{"formula": "H diffusion along the Σ3(112)[1-10] symmetric tilt GB in bcc Nb", "xc": "r²SCAN", "remark": "this method missed its lab check", "ΔE for moving the solute from its most stable bulk Nb site to the segregation site (negative = downhill) [eV]": 0.03}
{"formula": "elementary step Al(CH3)2Cl* → Al(CH3)Cl* + CH3* on Al3Sc(111) (Al/Sc termination) precovered with 3.0 Cp per nm²", "case": "supercell area of 2.03 nm²", "xc": "harmonic transition-state theory on optB88-vdW//rev-vdW-DF2", "remark": "the same calculation in rev-vdW-DF2 missed its lab check on clean surfaces' barriers; the surface itself rearranges; may include a further rebuilding of the surface; may be too fast, as any rise to the separated fragments isn't counted", "log10 of the forward rate constant in s⁻¹ at 200 °C": 1.9, "log10 of the forward rate constant in s⁻¹ at 300 °C": 3.7, "log10 of the forward rate constant in s⁻¹ at 400 °C": 4.9}
{"formula": "amorphous In-Ga-Zn oxide (In:Ga:Zn = 2:3:1)", "case": "Ga atom (bonded to 4 O; 3.27 Å from the defect) at an O vacancy holding two H (charge 0; as two H on metals; the missing O was bonded to 1 In and 2 Ga; nearest metals In at 1.9 Å, Ga at 2.0 Å, Ga at 2.5 Å, Ga at 3.2 Å and Ga at 3.6 Å)", "xc": "r²SCAN", "remark": "not checked against measurements; a learned potential made the glass; includes a lasting rearrangement of the glass; with the core hole its sign may differ", "Ga 1s BE shift (initial state only) vs. mean Ga BE of the defect-free film [eV]": -0.36, "Ga 1s binding energy shift without final-state effects, relative to the same atom in the absence of the defect [eV]": 0.03}
{"formula": "amorphous In2O3", "case": "O atom (bonded to 3 In at 2.03 to 2.16 Å), non-defective cell, melt-quench realization 5", "xc": "LAK on r2SCAN geometries", "remark": "such values missed their lab check; a learned potential made the glass", "C_Q(¹⁷O) [MHz]": 4.15}
{"formula": "Si2CN4", "sg": "Aea2", "case": "Pd at the C position", "xc": "DD-RSH-CAM", "zero-phonon line (ZPL) for hole capture at q = -1 [eV]": 3.98, "lattice reorganization energy λ (h⁺ capture, initial q = -1) [eV]": 1.60, "E_em (radiative h⁺ capture, initial charge -1) [eV]": 2.38, "300 K emission peak width (FWHM) for capture of a VBM hole by the -1 charge state [eV]": 0.79}
{"formula": "Al(acac)(CH3)2 adsorbed on Al/Cu-terminated θ-CuAl2(101)", "case": "acac: acetylacetonate", "xc": "r2SCAN+rVV10//rev-vdW-DF2", "remark": "the same calculation in rev-vdW-DF2 missed its lab check", "chemisorption or physisorption energy (negative if bound) [eV]": -1.32, "ΔE_form (ref. Al(s), CH4(g), H2O(g), H2(g)) [eV]": 4.05}
{"formula": "bare Ir(111)", "case": "C atom (in C4H12N2Si; bonded to 3 H and N; one of 4 alike) of reacted SiH2(NMe2)2 (split into C4H12N2Si (on Ir) and 2 × H (on Ir)), coverage 0.98 per nm²", "xc": "PBEsol ΔSCF on r2SCAN+rVV10 geometries", "remark": "not checked against measurements; other products may be lower; the hole is probably overscreened in this small cell; a charge-transfer final state, so the main line may lie higher", "core-level C 1s binding-energy shift (relative to C bonded to 3 H and N in gaseous SiH2(NMe2)2, after adding the adsorbate-free surface's work function) [eV]": 0.05}
{"formula": "amorphous Ga-Zn-O with Ga:Zn = 1:2", "case": "Ga atom (bonded to 4 O; 2.67 Å from the defect) at interstitial H (charge -1; as a hydroxyl; nearest metals Zn at 2.2 Å, Zn at 2.4 Å, Zn at 2.5 Å, Zn at 2.6 Å and Zn at 2.7 Å)", "xc": "HSE06 on r2SCAN geometries", "remark": "such values missed their lab check; a learned potential made the glass; metals trap two of the electrons, and in HSE06 such forms are almost never as stable as charge +1; includes a lasting rearrangement of the glass", "gallium-71 quadrupolar coupling C_Q [MHz]": 16.8}
{"formula": "Co substituting for Ti at the (131) twin boundary in C54 TiSi2", "case": "1.37 solute atoms per square nanometre, a-axis shortest, c-axis longest", "xc": "PBEsol", "remark": "not checked against measurements", "segregation energy relative to the equivalent site in bulk TiSi2 (negative if bound), most stable site [eV]": -0.71}
{"formula": "ZrSiO4", "sg": "I41/amd", "case": "complex formed by F at the O position and P at the Si position, charge -1, spin 1/2, about C1 symmetry, nucleus: O with 1 P at 1.65 Å and 2 Zr at 2.18 to 2.24 Å, 4.21 Å from the atom with the most spin", "xc": "r2SCAN on HSE06 geometries", "remark": "this charge is never the stable one; in a test radical the isotropic part was over 25% off the all-electron value", "isotropic ¹⁷O HFCC [MHz]": -26.8, "¹⁷O dipolar hyperfine coupling T (A∥ = a_iso + 2T) [MHz]": -2.02}
{"formula": "Al(N(CH3)2)3(g) + N2H4(g) → Al(N(CH3)2)2(NH2NH)(g) + HN(CH3)2(g)", "xc": "transition-state theory with Eckart tunneling on ωB97M-V//ωB97X-D3(BJ)", "remark": "this method missed its lab check on rates; a lower saddle may exist; overstated, as the saddle lies below the reactants", "log10(k_∞/cm³ molecule⁻¹ s⁻¹) at 100 °C": -11.4, "log10(k_∞/cm³ molecule⁻¹ s⁻¹) at 200 °C": -12.0, "log10(k_∞/cm³ molecule⁻¹ s⁻¹) at 300 °C": -12.3, "log10(k_∞/cm³ molecule⁻¹ s⁻¹) at 400 °C": -12.5}
{"formula": "AlN", "case": "complex formed by Li at the Al position and Sc at the Al position, charge +1, spin 3/2, about Cs symmetry, nucleus: Sc with 4 N at 2.03 to 2.08 Å, part of the defect, 3.02 Å from the atom with the most spin", "xc": "r2SCAN on HSE06 geometries", "spin-up minus spin-down electron count in the atom's Voronoi cell [electrons]": 0.002}